Relaxed structures from a DFT study of N2O adsorbed on Ir(111) precovered with 1.9 (EtCp) per nm²

They can include metastable forms and reference structures, such as a clean host or a free molecule. Learned potentials proposed many of the starting structures, and made any amorphous part.

A slab (C21H27Ir150N2O), relaxed in rev-vdW-DF2 with the first 100 atoms held:
201
Lattice="13.643 0 0 -6.8215 11.8152 0 0 0 30" pbc="T T F"
Ir 1.364 0.788 6
Ir 4.093 0.788 6
Ir 6.821 0.788 6
Ir 9.55 0.788 6
Ir 12.279 0.788 6
Ir 0 3.151 6
Ir 2.729 3.151 6
Ir 5.457 3.151 6
Ir 8.186 3.151 6
Ir 10.914 3.151 6
Ir -1.364 5.514 6
Ir 1.364 5.514 6
Ir 4.093 5.514 6
Ir 6.822 5.514 6
Ir 9.55 5.514 6
Ir -2.729 7.877 6
Ir 0 7.877 6
Ir 2.729 7.877 6
Ir 5.457 7.877 6
Ir 8.186 7.877 6
Ir -4.093 10.24 6
Ir -1.364 10.24 6
Ir 1.364 10.24 6
Ir 4.093 10.24 6
Ir 6.822 10.24 6
Ir 0 0 8.228
Ir 2.729 0 8.228
Ir 5.457 0 8.228
Ir 8.186 0 8.228
Ir 10.914 0 8.228
Ir -1.364 2.363 8.228
Ir 1.364 2.363 8.228
Ir 4.093 2.363 8.228
Ir 6.822 2.363 8.228
Ir 9.55 2.363 8.228
Ir -2.729 4.726 8.228
Ir 0 4.726 8.228
Ir 2.729 4.726 8.228
Ir 5.457 4.726 8.228
Ir 8.186 4.726 8.228
Ir -4.093 7.089 8.228
Ir -1.364 7.089 8.228
Ir 1.364 7.089 8.228
Ir 4.093 7.089 8.228
Ir 6.821 7.089 8.228
Ir -5.457 9.452 8.228
Ir -2.729 9.452 8.228
Ir 0 9.452 8.228
Ir 2.729 9.452 8.228
Ir 5.457 9.452 8.228
Ir 0 1.575 10.456
Ir 2.729 1.575 10.456
Ir 5.457 1.575 10.456
Ir 8.186 1.575 10.456
Ir 10.914 1.575 10.456
Ir -1.364 3.938 10.456
Ir 1.364 3.938 10.456
Ir 4.093 3.938 10.456
Ir 6.822 3.938 10.456
Ir 9.55 3.938 10.456
Ir -2.729 6.301 10.456
Ir 0 6.301 10.456
Ir 2.729 6.301 10.456
Ir 5.457 6.301 10.456
Ir 8.186 6.301 10.456
Ir -4.093 8.665 10.456
Ir -1.364 8.665 10.456
Ir 1.364 8.665 10.456
Ir 4.093 8.665 10.456
Ir 6.821 8.665 10.456
Ir -5.457 11.027 10.456
Ir -2.729 11.027 10.456
Ir 0 11.027 10.456
Ir 2.729 11.027 10.456
Ir 5.457 11.027 10.456
Ir 1.364 0.788 12.684
Ir 4.093 0.788 12.684
Ir 6.821 0.788 12.684
Ir 9.55 0.788 12.684
Ir 12.279 0.788 12.684
Ir 0 3.151 12.684
Ir 2.729 3.151 12.684
Ir 5.457 3.151 12.684
Ir 8.186 3.151 12.684
Ir 10.914 3.151 12.684
Ir -1.364 5.514 12.684
Ir 1.364 5.514 12.684
Ir 4.093 5.514 12.684
Ir 6.822 5.514 12.684
Ir 9.55 5.514 12.684
Ir -2.729 7.877 12.684
Ir 0 7.877 12.684
Ir 2.729 7.877 12.684
Ir 5.457 7.877 12.684
Ir 8.186 7.877 12.684
Ir -4.093 10.24 12.684
Ir -1.364 10.24 12.684
Ir 1.364 10.24 12.684
Ir 4.093 10.24 12.684
Ir 6.822 10.24 12.684
Ir 0.003 0.015 14.905
Ir 2.735 0.011 14.919
Ir -1.351 2.348 14.908
Ir 4.085 2.348 14.906
Ir 1.365 2.358 14.912
Ir 6.826 2.37 14.899
Ir 9.558 2.381 14.91
Ir 0.006 4.719 14.897
Ir 2.722 4.721 14.905
Ir 5.464 4.721 14.904
Ir 8.19 4.724 14.914
Ir 10.904 4.716 14.897
Ir -1.361 7.099 14.912
Ir 1.372 7.101 14.896
Ir 4.094 7.099 14.905
Ir 6.834 7.08 14.904
Ir 9.542 7.079 14.89
Ir 0.003 9.432 14.929
Ir 2.732 9.449 14.913
Ir 5.441 9.438 14.911
Ir -5.457 9.454 14.885
Ir -2.723 9.463 14.933
Ir -1.372 11.812 14.906
Ir 1.371 11.808 14.897
Ir 4.093 11.806 14.898
Ir -1.379 3.943 17.042
Ir -2.706 6.3 17.034
Ir 2.732 6.274 17.048
Ir 5.445 6.303 17.046
Ir -5.46 10.984 17.042
Ir 0.009 11.065 17.041
Ir 5.468 1.575 17.069
Ir 8.187 1.55 17.05
Ir 10.915 1.57 17.064
Ir 4.111 3.954 17.052
Ir -0.009 6.286 17.056
Ir -1.374 8.639 17.141
Ir -4.137 8.657 17.058
Ir 6.832 8.673 17.066
Ir 5.476 11.026 17.052
Ir 2.752 1.579 17.24
Ir 6.789 3.922 17.176
Ir 1.353 3.974 17.173
Ir 1.358 8.66 17.232
Ir -2.708 10.994 17.178
Ir 2.739 11.062 17.165
Ir -0.023 1.57 17.262
Ir 9.556 3.915 17.279
Ir 8.174 6.321 17.257
Ir 4.12 8.663 17.283
C 2.527 2.499 19.245
C 1.322 3.397 19.233
C 7.293 4.247 19.235
O -1.496 8.707 19.192
C 1.544 9.573 19.228
C 2.74 10.484 19.227
N -2.523 10.735 19.168
C 0.646 1.081 19.299
C 2.131 1.121 19.291
C 0.163 2.434 19.268
C 8.684 3.673 19.279
C 9.662 4.728 19.31
C 7.527 5.737 19.25
C 8.935 6.026 19.299
C 1.96 8.201 19.29
C 3.448 8.178 19.313
C 3.911 9.539 19.28
H 10.888 1.225 19.507
H 5.71 1.827 19.509
H 3.477 2.861 19.643
H -0.233 5.805 19.555
H 0.584 9.912 19.62
H 0.101 0.24 19.728
H 2.749 0.319 19.702
H -0.802 2.729 19.68
H 8.867 2.68 19.691
H 10.657 4.638 19.75
H 6.768 6.405 19.665
H 9.371 6.931 19.724
H 1.356 7.409 19.728
H 4.872 9.85 19.695
H 4.003 7.347 19.754
N -2.047 9.812 19.797
H 8.575 0.359 20.075
H 5.331 4.285 20.083
H 2.199 5.166 20.067
C 6.294 3.785 20.296
C 1.356 4.491 20.299
C 2.655 11.576 20.291
C 10.686 0.672 20.448
C 6.081 2.284 20.449
C 0.073 5.293 20.488
H 11.598 0.109 20.699
H 7.011 1.76 20.716
H -0.768 4.65 20.795
H 5.344 2.071 21.238
H 10.519 1.407 21.251
H 1.609 4.001 21.262
H 6.642 4.192 21.269
H 0.197 6.058 21.269
H 2.464 11.071 21.26

A slab (C21H27Ir150N2O), relaxed in rev-vdW-DF2 with the first 100 atoms held:
201
Lattice="13.643 0 0 -6.8215 11.8152 0 0 0 30" pbc="T T F"
Ir 1.364 0.788 6
Ir 4.093 0.788 6
Ir 6.821 0.788 6
Ir 9.55 0.788 6
Ir 12.279 0.788 6
Ir 0 3.151 6
Ir 2.729 3.151 6
Ir 5.457 3.151 6
Ir 8.186 3.151 6
Ir 10.914 3.151 6
Ir -1.364 5.514 6
Ir 1.364 5.514 6
Ir 4.093 5.514 6
Ir 6.822 5.514 6
Ir 9.55 5.514 6
Ir -2.729 7.877 6
Ir 0 7.877 6
Ir 2.729 7.877 6
Ir 5.457 7.877 6
Ir 8.186 7.877 6
Ir -4.093 10.24 6
Ir -1.364 10.24 6
Ir 1.364 10.24 6
Ir 4.093 10.24 6
Ir 6.822 10.24 6
Ir 0 0 8.228
Ir 2.729 0 8.228
Ir 5.457 0 8.228
Ir 8.186 0 8.228
Ir 10.914 0 8.228
Ir -1.364 2.363 8.228
Ir 1.364 2.363 8.228
Ir 4.093 2.363 8.228
Ir 6.822 2.363 8.228
Ir 9.55 2.363 8.228
Ir -2.729 4.726 8.228
Ir 0 4.726 8.228
Ir 2.729 4.726 8.228
Ir 5.457 4.726 8.228
Ir 8.186 4.726 8.228
Ir -4.093 7.089 8.228
Ir -1.364 7.089 8.228
Ir 1.364 7.089 8.228
Ir 4.093 7.089 8.228
Ir 6.821 7.089 8.228
Ir -5.457 9.452 8.228
Ir -2.729 9.452 8.228
Ir 0 9.452 8.228
Ir 2.729 9.452 8.228
Ir 5.457 9.452 8.228
Ir 0 1.575 10.456
Ir 2.729 1.575 10.456
Ir 5.457 1.575 10.456
Ir 8.186 1.575 10.456
Ir 10.914 1.575 10.456
Ir -1.364 3.938 10.456
Ir 1.364 3.938 10.456
Ir 4.093 3.938 10.456
Ir 6.822 3.938 10.456
Ir 9.55 3.938 10.456
Ir -2.729 6.301 10.456
Ir 0 6.301 10.456
Ir 2.729 6.301 10.456
Ir 5.457 6.301 10.456
Ir 8.186 6.301 10.456
Ir -4.093 8.665 10.456
Ir -1.364 8.665 10.456
Ir 1.364 8.665 10.456
Ir 4.093 8.665 10.456
Ir 6.821 8.665 10.456
Ir -5.457 11.027 10.456
Ir -2.729 11.027 10.456
Ir 0 11.027 10.456
Ir 2.729 11.027 10.456
Ir 5.457 11.027 10.456
Ir 1.364 0.788 12.684
Ir 4.093 0.788 12.684
Ir 6.821 0.788 12.684
Ir 9.55 0.788 12.684
Ir 12.279 0.788 12.684
Ir 0 3.151 12.684
Ir 2.729 3.151 12.684
Ir 5.457 3.151 12.684
Ir 8.186 3.151 12.684
Ir 10.914 3.151 12.684
Ir -1.364 5.514 12.684
Ir 1.364 5.514 12.684
Ir 4.093 5.514 12.684
Ir 6.822 5.514 12.684
Ir 9.55 5.514 12.684
Ir -2.729 7.877 12.684
Ir 0 7.877 12.684
Ir 2.729 7.877 12.684
Ir 5.457 7.877 12.684
Ir 8.186 7.877 12.684
Ir -4.093 10.24 12.684
Ir -1.364 10.24 12.684
Ir 1.364 10.24 12.684
Ir 4.093 10.24 12.684
Ir 6.822 10.24 12.684
Ir 0.003 0.016 14.906
Ir 2.735 0.011 14.92
Ir -1.352 2.349 14.909
Ir 4.086 2.347 14.905
Ir 1.365 2.356 14.908
Ir 6.826 2.37 14.9
Ir 9.558 2.381 14.91
Ir 0.006 4.72 14.897
Ir 2.725 4.722 14.902
Ir 5.465 4.721 14.904
Ir 8.19 4.724 14.914
Ir 10.904 4.716 14.898
Ir -1.362 7.099 14.912
Ir 1.372 7.102 14.897
Ir 4.095 7.099 14.904
Ir 6.834 7.08 14.905
Ir 9.543 7.079 14.892
Ir 0.002 9.433 14.928
Ir 2.732 9.449 14.914
Ir 5.44 9.437 14.912
Ir -5.458 9.453 14.886
Ir -2.723 9.463 14.934
Ir -1.372 11.812 14.906
Ir 1.371 11.808 14.897
Ir 4.093 11.806 14.898
Ir -1.378 3.947 17.045
Ir -2.704 6.301 17.036
Ir 2.732 6.274 17.045
Ir 5.444 6.303 17.046
Ir -5.461 10.985 17.043
Ir 0.008 11.064 17.041
Ir 5.468 1.574 17.069
Ir 8.187 1.55 17.051
Ir 10.914 1.57 17.064
Ir 4.112 3.953 17.051
Ir -0.01 6.283 17.058
Ir -1.375 8.639 17.14
Ir -4.138 8.657 17.058
Ir 6.831 8.673 17.067
Ir 5.475 11.026 17.054
Ir 2.751 1.576 17.243
Ir 6.79 3.922 17.176
Ir 1.359 3.967 17.152
Ir 1.355 8.659 17.23
Ir -2.71 10.995 17.179
Ir 2.74 11.061 17.166
Ir -0.023 1.571 17.26
Ir 9.556 3.914 17.28
Ir 8.174 6.32 17.258
Ir 4.116 8.66 17.288
C 1.338 3.414 19.21
C 7.293 4.245 19.236
O -1.498 8.711 19.192
C 1.534 9.578 19.226
C 2.736 10.48 19.228
N -2.529 10.737 19.169
C 0.631 1.11 19.302
C 2.118 1.133 19.297
C 0.167 2.469 19.255
C 2.531 2.505 19.252
C 8.684 3.67 19.279
C 9.663 4.725 19.311
C 7.528 5.735 19.251
C 8.935 6.023 19.299
C 1.937 8.202 19.29
C 3.426 8.168 19.316
C 3.9 9.526 19.285
H 10.904 1.212 19.512
H 5.709 1.825 19.512
H 3.486 2.857 19.645
H 0.574 9.926 19.613
H 0.076 0.281 19.741
H 2.726 0.323 19.709
H 8.867 2.677 19.691
H -0.793 2.792 19.666
H 6.768 6.403 19.665
H 9.371 6.929 19.725
H 1.325 7.414 19.727
H 4.861 9.83 19.705
H 10.657 4.635 19.751
H 3.975 7.334 19.755
N -2.05 9.815 19.796
H 0.446 5.205 19.992
H 2.215 5.198 20.004
H 8.58 0.363 20.072
H 5.33 4.284 20.081
C 1.327 4.571 20.197
C 6.293 3.784 20.296
C 2.656 11.573 20.291
C 10.693 0.66 20.451
C 6.08 2.284 20.451
H 11.599 0.09 20.707
H 7.01 1.76 20.718
H 5.344 2.071 21.241
H 10.529 1.397 21.253
H 6.64 4.192 21.269
H 2.458 11.071 21.26
C 1.318 4.105 21.659
H 0.429 3.495 21.88
H 2.206 3.495 21.89
H 1.313 4.966 22.344

A slab (C21H27Ir150N2O), relaxed in rev-vdW-DF2 with the first 100 atoms held:
201
Lattice="13.643 0 0 -6.8215 11.8152 0 0 0 30" pbc="T T F"
Ir 1.364 0.788 6
Ir 4.093 0.788 6
Ir 6.821 0.788 6
Ir 9.55 0.788 6
Ir 12.279 0.788 6
Ir 0 3.151 6
Ir 2.729 3.151 6
Ir 5.457 3.151 6
Ir 8.186 3.151 6
Ir 10.914 3.151 6
Ir -1.364 5.514 6
Ir 1.364 5.514 6
Ir 4.093 5.514 6
Ir 6.822 5.514 6
Ir 9.55 5.514 6
Ir -2.729 7.877 6
Ir 0 7.877 6
Ir 2.729 7.877 6
Ir 5.457 7.877 6
Ir 8.186 7.877 6
Ir -4.093 10.24 6
Ir -1.364 10.24 6
Ir 1.364 10.24 6
Ir 4.093 10.24 6
Ir 6.822 10.24 6
Ir 0 0 8.228
Ir 2.729 0 8.228
Ir 5.457 0 8.228
Ir 8.186 0 8.228
Ir 10.914 0 8.228
Ir -1.364 2.363 8.228
Ir 1.364 2.363 8.228
Ir 4.093 2.363 8.228
Ir 6.822 2.363 8.228
Ir 9.55 2.363 8.228
Ir -2.729 4.726 8.228
Ir 0 4.726 8.228
Ir 2.729 4.726 8.228
Ir 5.457 4.726 8.228
Ir 8.186 4.726 8.228
Ir -4.093 7.089 8.228
Ir -1.364 7.089 8.228
Ir 1.364 7.089 8.228
Ir 4.093 7.089 8.228
Ir 6.821 7.089 8.228
Ir -5.457 9.452 8.228
Ir -2.729 9.452 8.228
Ir 0 9.452 8.228
Ir 2.729 9.452 8.228
Ir 5.457 9.452 8.228
Ir 0 1.575 10.456
Ir 2.729 1.575 10.456
Ir 5.457 1.575 10.456
Ir 8.186 1.575 10.456
Ir 10.914 1.575 10.456
Ir -1.364 3.938 10.456
Ir 1.364 3.938 10.456
Ir 4.093 3.938 10.456
Ir 6.822 3.938 10.456
Ir 9.55 3.938 10.456
Ir -2.729 6.301 10.456
Ir 0 6.301 10.456
Ir 2.729 6.301 10.456
Ir 5.457 6.301 10.456
Ir 8.186 6.301 10.456
Ir -4.093 8.665 10.456
Ir -1.364 8.665 10.456
Ir 1.364 8.665 10.456
Ir 4.093 8.665 10.456
Ir 6.821 8.665 10.456
Ir -5.457 11.027 10.456
Ir -2.729 11.027 10.456
Ir 0 11.027 10.456
Ir 2.729 11.027 10.456
Ir 5.457 11.027 10.456
Ir 1.364 0.788 12.684
Ir 4.093 0.788 12.684
Ir 6.821 0.788 12.684
Ir 9.55 0.788 12.684
Ir 12.279 0.788 12.684
Ir 0 3.151 12.684
Ir 2.729 3.151 12.684
Ir 5.457 3.151 12.684
Ir 8.186 3.151 12.684
Ir 10.914 3.151 12.684
Ir -1.364 5.514 12.684
Ir 1.364 5.514 12.684
Ir 4.093 5.514 12.684
Ir 6.822 5.514 12.684
Ir 9.55 5.514 12.684
Ir -2.729 7.877 12.684
Ir 0 7.877 12.684
Ir 2.729 7.877 12.684
Ir 5.457 7.877 12.684
Ir 8.186 7.877 12.684
Ir -4.093 10.24 12.684
Ir -1.364 10.24 12.684
Ir 1.364 10.24 12.684
Ir 4.093 10.24 12.684
Ir 6.822 10.24 12.684
Ir 0 0.013 14.898
Ir 2.732 0.023 14.909
Ir 5.461 0.001 14.887
Ir -1.358 2.364 14.893
Ir 1.366 2.369 14.914
Ir 4.08 2.359 14.897
Ir 6.824 2.371 14.898
Ir 9.556 2.383 14.917
Ir 0.011 4.732 14.927
Ir 2.716 4.726 14.908
Ir 5.46 4.725 14.901
Ir 8.188 4.726 14.907
Ir 10.906 4.716 14.895
Ir -1.353 7.089 14.927
Ir 1.356 7.09 14.923
Ir 4.089 7.104 14.909
Ir 6.833 7.086 14.902
Ir 9.536 7.074 14.896
Ir -2.715 9.445 14.916
Ir 0.009 9.431 14.94
Ir 2.73 9.448 14.909
Ir 5.444 9.444 14.907
Ir -5.455 9.455 14.881
Ir 1.371 11.81 14.897
Ir 4.087 11.811 14.899
Ir -1.393 3.926 17.039
Ir 4.115 3.951 17.041
Ir -2.755 6.298 17.028
Ir 2.74 6.288 17.048
Ir 5.441 6.306 17.043
Ir -5.453 10.999 17.049
Ir 5.463 1.559 17.065
Ir 8.177 1.55 17.051
Ir 10.926 1.575 17.069
Ir 6.798 3.908 17.137
Ir -4.109 8.682 17.055
Ir 6.843 8.68 17.063
Ir -2.721 11.036 17.067
Ir 5.49 11.047 17.057
Ir -0.022 11.062 17.055
Ir 2.732 11.066 17.139
Ir -0.014 1.555 17.154
Ir 1.361 3.953 17.231
Ir -0.042 6.314 17.171
Ir -1.389 8.677 17.151
Ir 2.745 1.549 17.317
Ir 9.563 3.933 17.284
Ir 8.158 6.335 17.289
Ir 1.385 8.679 17.254
Ir 4.138 8.68 17.255
C 0.503 1.882 19.196
C 0.663 3.367 19.241
C 7.317 4.145 19.182
N -0.423 6.428 19.151
O -1.365 8.501 19.205
C 3.98 9.645 19.24
C 2.768 10.533 19.202
C 1.897 1.323 19.349
C 2.828 2.424 19.331
C 2.059 3.698 19.292
C 8.736 3.67 19.275
C 9.615 4.81 19.323
C 7.412 5.628 19.266
C 2.1 8.222 19.313
C 3.584 8.265 19.309
C 1.613 9.571 19.258
C 8.783 6.058 19.377
H -2.769 11.195 19.465
H -0.116 4.042 19.604
H 6.575 6.221 19.636
H 4.936 10.017 19.618
H -5.297 11.044 19.618
H 8.987 2.7 19.704
H 2.453 4.622 19.718
H -3.657 7.838 19.667
H 0.642 9.869 19.661
H -0.27 1.444 19.842
H 3.826 2.378 19.77
H 6.573 3.649 19.818
H 10.616 4.793 19.76
N -0.915 7.345 19.788
H 1.556 7.391 19.758
H 4.18 7.471 19.761
H 7.533 8.562 19.811
H 8.629 0.456 19.995
H 10.396 0.56 19.96
C 2.079 0.043 20.129
C 9.228 7.246 20.209
C 2.732 11.696 20.181
C -3.314 11.416 20.407
C 8.091 8.153 20.673
H 4.082 0.372 20.943
H -3.293 10.494 21.005
H 1.55 0.197 21.092
H -3.886 6.841 21.093
H -5.152 9.002 21.245
H 7.381 7.617 21.322
C 2.783 11.239 21.645
H 1.936 10.579 21.886
H 3.711 10.688 21.861
H 9.561 0.288 22.325

A slab (C21H27Ir150N2O), relaxed in rev-vdW-DF2 with the first 100 atoms held:
201
Lattice="13.643 0 0 -6.8215 11.8152 0 0 0 30" pbc="T T F"
Ir 1.364 0.788 6
Ir 4.093 0.788 6
Ir 6.821 0.788 6
Ir 9.55 0.788 6
Ir 12.279 0.788 6
Ir 0 3.151 6
Ir 2.729 3.151 6
Ir 5.457 3.151 6
Ir 8.186 3.151 6
Ir 10.914 3.151 6
Ir -1.364 5.514 6
Ir 1.364 5.514 6
Ir 4.093 5.514 6
Ir 6.822 5.514 6
Ir 9.55 5.514 6
Ir -2.729 7.877 6
Ir 0 7.877 6
Ir 2.729 7.877 6
Ir 5.457 7.877 6
Ir 8.186 7.877 6
Ir -4.093 10.24 6
Ir -1.364 10.24 6
Ir 1.364 10.24 6
Ir 4.093 10.24 6
Ir 6.822 10.24 6
Ir 0 0 8.228
Ir 2.729 0 8.228
Ir 5.457 0 8.228
Ir 8.186 0 8.228
Ir 10.914 0 8.228
Ir -1.364 2.363 8.228
Ir 1.364 2.363 8.228
Ir 4.093 2.363 8.228
Ir 6.822 2.363 8.228
Ir 9.55 2.363 8.228
Ir -2.729 4.726 8.228
Ir 0 4.726 8.228
Ir 2.729 4.726 8.228
Ir 5.457 4.726 8.228
Ir 8.186 4.726 8.228
Ir -4.093 7.089 8.228
Ir -1.364 7.089 8.228
Ir 1.364 7.089 8.228
Ir 4.093 7.089 8.228
Ir 6.821 7.089 8.228
Ir -5.457 9.452 8.228
Ir -2.729 9.452 8.228
Ir 0 9.452 8.228
Ir 2.729 9.452 8.228
Ir 5.457 9.452 8.228
Ir 0 1.575 10.456
Ir 2.729 1.575 10.456
Ir 5.457 1.575 10.456
Ir 8.186 1.575 10.456
Ir 10.914 1.575 10.456
Ir -1.364 3.938 10.456
Ir 1.364 3.938 10.456
Ir 4.093 3.938 10.456
Ir 6.822 3.938 10.456
Ir 9.55 3.938 10.456
Ir -2.729 6.301 10.456
Ir 0 6.301 10.456
Ir 2.729 6.301 10.456
Ir 5.457 6.301 10.456
Ir 8.186 6.301 10.456
Ir -4.093 8.665 10.456
Ir -1.364 8.665 10.456
Ir 1.364 8.665 10.456
Ir 4.093 8.665 10.456
Ir 6.821 8.665 10.456
Ir -5.457 11.027 10.456
Ir -2.729 11.027 10.456
Ir 0 11.027 10.456
Ir 2.729 11.027 10.456
Ir 5.457 11.027 10.456
Ir 1.364 0.788 12.684
Ir 4.093 0.788 12.684
Ir 6.821 0.788 12.684
Ir 9.55 0.788 12.684
Ir 12.279 0.788 12.684
Ir 0 3.151 12.684
Ir 2.729 3.151 12.684
Ir 5.457 3.151 12.684
Ir 8.186 3.151 12.684
Ir 10.914 3.151 12.684
Ir -1.364 5.514 12.684
Ir 1.364 5.514 12.684
Ir 4.093 5.514 12.684
Ir 6.822 5.514 12.684
Ir 9.55 5.514 12.684
Ir -2.729 7.877 12.684
Ir 0 7.877 12.684
Ir 2.729 7.877 12.684
Ir 5.457 7.877 12.684
Ir 8.186 7.877 12.684
Ir -4.093 10.24 12.684
Ir -1.364 10.24 12.684
Ir 1.364 10.24 12.684
Ir 4.093 10.24 12.684
Ir 6.822 10.24 12.684
Ir 0 0.013 14.899
Ir 2.731 0.022 14.91
Ir 5.46 0.002 14.889
Ir -1.359 2.363 14.893
Ir 1.366 2.368 14.914
Ir 4.08 2.359 14.898
Ir 6.821 2.382 14.908
Ir 9.549 2.38 14.908
Ir 0.013 4.732 14.928
Ir 2.716 4.726 14.91
Ir 5.464 4.713 14.917
Ir 8.184 4.722 14.906
Ir 10.909 4.709 14.901
Ir -1.353 7.087 14.926
Ir 1.355 7.088 14.923
Ir 4.088 7.104 14.909
Ir 6.822 7.084 14.89
Ir 9.548 7.08 14.887
Ir -2.716 9.446 14.915
Ir 0.006 9.429 14.941
Ir 2.727 9.446 14.908
Ir 5.444 9.443 14.905
Ir -5.457 9.456 14.882
Ir 1.37 11.811 14.901
Ir 4.087 11.811 14.898
Ir 8.175 1.55 17.047
Ir -1.392 3.927 17.042
Ir 4.105 3.945 17.046
Ir -2.753 6.301 17.031
Ir 2.735 6.288 17.049
Ir 5.442 6.308 17.045
Ir -5.455 10.993 17.048
Ir 5.453 1.555 17.066
Ir 10.926 1.572 17.064
Ir 8.18 6.336 17.139
Ir -4.112 8.672 17.061
Ir 6.842 8.666 17.06
Ir -2.722 11.036 17.069
Ir 5.487 11.044 17.054
Ir -0.024 11.06 17.055
Ir 2.73 11.067 17.14
Ir -0.017 1.554 17.151
Ir 1.362 3.95 17.237
Ir -0.04 6.315 17.173
Ir -1.393 8.677 17.151
Ir 2.74 1.544 17.323
Ir 6.795 3.935 17.279
Ir 9.57 3.933 17.268
Ir 1.382 8.679 17.256
Ir 4.139 8.676 17.253
C 0.488 1.879 19.195
C 0.659 3.362 19.243
C 8.187 5.806 19.206
N -0.43 6.429 19.155
O -1.399 8.488 19.208
C 3.978 9.636 19.238
C 2.767 10.525 19.202
C 2.816 2.4 19.341
C 7.461 3.503 19.318
C 8.953 3.519 19.314
C 2.058 3.681 19.3
C 7.011 4.869 19.263
C 9.378 4.891 19.255
C 2.098 8.215 19.312
C 3.581 8.257 19.308
C 1.611 9.565 19.259
C 1.876 1.306 19.352
H -2.806 11.168 19.474
H -0.116 4.041 19.607
H 4.934 10.008 19.616
H -5.345 11.028 19.606
H 2.457 4.601 19.729
H 6.054 5.203 19.672
H 10.334 5.244 19.651
H 0.641 9.864 19.664
H -0.291 1.446 19.838
H 3.811 2.345 19.786
H 6.9 2.685 19.773
H 9.535 2.717 19.769
N -0.939 7.342 19.786
H 1.552 7.384 19.756
H 4.179 7.462 19.757
H 8.653 0.468 19.991
H 10.423 0.53 19.972
H 7.309 7.616 19.961
H 9.074 7.613 19.958
C 2.039 0.018 20.126
C 8.191 6.984 20.171
C 2.74 11.686 20.184
C -3.364 11.368 20.412
H 4.031 0.302 20.982
H -3.367 10.428 20.982
H 1.505 0.173 21.085
C 8.197 6.545 21.641
C 2.77 11.226 21.648
H 7.312 5.937 21.884
H 9.092 5.949 21.876
H 1.906 10.585 21.882
H 3.683 10.651 21.869
H 9.565 0.274 22.33
H 8.197 7.421 22.307
